First-principles data

CsPd2Si2 in I4/mmm / r2SCAN, from the optical spectrum / intraband plasma frequency: 4.58 eV
B2 ScCu in Pm-3m / r2SCAN, from the optical spectrum / intraband plasma frequency: 5.55 eV